## Cd2ZnSe2S (Imm2, no. 44), temperature: 300
Boltzmann equation in r2SCAN results
direction-averaged lattice contribution to the thermal conductivity at 300 K from Boltzmann transport theory at the r2SCAN level: 6.51 W/m·K
r2SCAN BTE phonon thermal conductivity κ_ph in the direction of poorest heat conduction at 300 K: 6.09 W/m·K
lattice thermal conductivity anisotropy ratio κ_max/κ_min at 300 K (BTE, r2SCAN): 1.11
mode-averaged phonon linewidth normalized by frequency at 300 K with the r2SCAN meta-GGA: 2.3 %
relative coherence contribution to the lattice thermal conductivity at 300 K (r2SCAN): 1.29 %

## Cu2ZnSnTe3Se (Cm, no. 8)
HSE results
remark: with a line 91% as strong at 212 cm⁻¹
frequency ω of the mode with the highest IR intensity at the HSE06 level: 195 1/cm